First-principles data

formula & case & functional & remark & result \\
\hline
amorphous SiO$_{2}$ with 4.1 OH/nm² & reaction [C8H17O3P]H* + MoO2Cl2 → [C8H17O3P]MoO2Cl* + HCl at a full inhibitor layer of octylphosphonic acid (bound by OctPO3H2 + OH* → PC8H18O3* + H2O; 4.1 per nm²), surface cell area 1.45 nm², p = 10 Pa & transition-state theory on r2SCAN+rVV10 & not checked against measurements; a chelated product may be lower; an unconfirmed saddle; one patch of a glass that a learned potential made; the separated products may be too high; the slab has a lower form; with estimated vibrations & log₁₀ of the net reaction rate per surface site (s⁻¹) at 250 °C, side reactions ignored -5.2; log₁₀ of the net reaction rate per surface site (s⁻¹) at 400 °C, side reactions ignored -3.7; log₁₀ of the net reaction rate per surface site (s⁻¹) at 550 °C, side reactions ignored -3.0 \\
amorphous Si3N4 with 4.3 NH2 and 4.3 NH per nm², carrying the product of N-H* + Ru(acac)2(CO)2 → N-Ru(acac)(CO)2* + Hacac & reaction Ru(acac)(CO)2* + H2 → RuH(CO)2* + Hacac, surface cell area 2.33 nm², p = 10 Pa & transition-state theory on rev-vdW-DF2//r2SCAN+rVV10 & not checked against measurements; its edge-sharing tetrahedra may be unusually reactive; one patch of a glass that a learned potential made; the precursor's own reaction is doubtful; the slab has a lower form & log₁₀ of the net reaction rate per surface site (s⁻¹) at 150 °C, side reactions ignored -5.3; log₁₀ of the net reaction rate per surface site (s⁻¹) at 250 °C, side reactions ignored -3.9; log₁₀ of the net reaction rate per surface site (s⁻¹) at 350 °C, side reactions ignored -2.9; log₁₀ of the net reaction rate per surface site (s⁻¹) at 450 °C, side reactions ignored -2.2 \\
hydroxylated monoclinic HfO$_{2}$($\bar{1}$11) slab with a terminal OH density of 2.3 nm⁻² and a bridging OH density of 2.3 nm⁻² & reaction C4H9S* → C4H8 + S* + H* at a full inhibitor layer of butanethiol (bound by BuSH + OH* → C4H9S* + H2O; 3.8 per nm²), slab cell with a surface area of 1.31 nm² & transition-state theory on r2SCAN+rVV10 & this method missed its lab check on layers' densities and losses; the loss may only thin the layer; with estimated vibrations & log₁₀ of the net reaction rate per surface site (s⁻¹) at 150 °C, side reactions ignored -18.2; log₁₀ of the net reaction rate per surface site (s⁻¹) at 250 °C, side reactions ignored -12.2; log₁₀ of the net reaction rate per surface site (s⁻¹) at 350 °C, side reactions ignored -8.1; log₁₀ of the net reaction rate per surface site (s⁻¹) at 450 °C, side reactions ignored -5.2 \\
clean TiN (100) facet & reaction Ru(tmm)(CO)3 → Ru(tmm)(CO)2* + CO* (Ru(tmm)(CO)3 = tricarbonyl(trimethylenemethane)ruthenium) at a full inhibitor layer of octylphosphonic acid (bound by OctPO3H2 → PC8H18O3* + ½ H2; 5.0 per nm²), less one molecule per cell,, surface cell area 1.78 nm², p = 10 Pa & transition-state theory on rev-vdW-DF2//r2SCAN+rVV10 & not checked against measurements; from a constrained structure, not a true saddle; its electronic state is in doubt; the final products' energy is unknown; with estimated vibrations & log₁₀ of the net reaction rate per surface site (s⁻¹) at 150 °C, side reactions ignored -41.5; log₁₀ of the net reaction rate per surface site (s⁻¹) at 250 °C, side reactions ignored -34.0; log₁₀ of the net reaction rate per surface site (s⁻¹) at 350 °C, side reactions ignored -28.9 \\
pristine Co(0001) & reaction Co(CO)3(NO) → Co(CO)3* + NO*, surface cell area 0.84 nm², p = 10 Pa & transition-state theory on r2SCAN+rVV10 & this method missed its lab check on sticking probabilities; the product can fall back, so it assumes a further step that takes 1 s; with estimated vibrations & log₁₀ of the net reaction rate per surface site (s⁻¹) at 150 °C, side reactions ignored 1.8; log₁₀ of the net reaction rate per surface site (s⁻¹) at 250 °C, side reactions ignored 1.5; log₁₀ of the net reaction rate per surface site (s⁻¹) at 350 °C, side reactions ignored 1.3; log₁₀ of the net reaction rate per surface site (s⁻¹) at 450 °C, side reactions ignored 1.2 \\
pristine W(110) & reaction [C4H9S]* + Mo(MeCp)(CO)2(NO) → MeCp* + [C4H9S]Mo(CO)2(NO) (Mo(MeCp)(CO)2(NO) = dicarbonyl(methylcyclopentadienyl)(nitrosyl)molybdenum) at a full inhibitor layer of butanethiol (bound by BuSH → C4H9S* + ½ H2; 6.1 per nm²), surface cell area 1.48 nm², p = 10 Pa & transition-state theory on optB88-vdW//r2SCAN+rVV10 & not checked against measurements; a structure isn't fully relaxed; an inhibitor lifts off the surface, over an unknown barrier; from a constrained structure, not a true saddle; includes a rearrangement of the surface; other bonds change too; the final products' energy is unknown; the top may be a constrained point on the way into the layer; with estimated vibrations & log₁₀ of the net reaction rate per surface site (s⁻¹) at 150 °C, side reactions ignored -61.9; log₁₀ of the net reaction rate per surface site (s⁻¹) at 250 °C, side reactions ignored -51.1; log₁₀ of the net reaction rate per surface site (s⁻¹) at 350 °C, side reactions ignored -43.7 \\
amorphous MoO3 with 4.1 OH per nm² (a model of molybdenum's native oxide) & reaction Ru(tmm)(CO)3 → Ru(tmm)(CO)2* + CO (Ru(tmm)(CO)3 = tricarbonyl(trimethylenemethane)ruthenium) at a full inhibitor layer of bis(dimethylamino)dimethylsilane (bound by SiMe2(NMe2)2 + H* → SiC4H12N* + C2H7N; 2.0 per nm²), less one molecule per cell,, 1.46 nm² cell, gas at 10 Pa & transition-state theory on rev-vdW-DF2//r2SCAN+rVV10 & not checked against measurements; an unconfirmed saddle; one patch of a glass that a learned potential made; with estimated vibrations & log₁₀ of the net reaction rate per surface site (s⁻¹) at 150 °C, side reactions ignored -13.2; log₁₀ of the net reaction rate per surface site (s⁻¹) at 250 °C, side reactions ignored -10.6; log₁₀ of the net reaction rate per surface site (s⁻¹) at 350 °C, side reactions ignored -8.8 \\
pristine Ru(0001) & reaction C5H9O2* + H2O → tBuCOOH + OH* at a full inhibitor layer of pivalic acid (bound by tBuCOOH → C5H9O2* + ½ H2; 3.8 per nm²), surface cell area 1.57 nm², p = 10 Pa & transition-state theory on optB88-vdW//r2SCAN+rVV10 & r2SCAN+rVV10 missed its lab check on layers' densities and losses; the loss may only thin the layer; with estimated vibrations & log₁₀ of the net reaction rate per surface site (s⁻¹) at 150 °C, side reactions ignored -5.0; log₁₀ of the net reaction rate per surface site (s⁻¹) at 250 °C, side reactions ignored -2.7; log₁₀ of the net reaction rate per surface site (s⁻¹) at 350 °C, side reactions ignored -1.1; log₁₀ of the net reaction rate per surface site (s⁻¹) at 450 °C, side reactions ignored 0.0 \\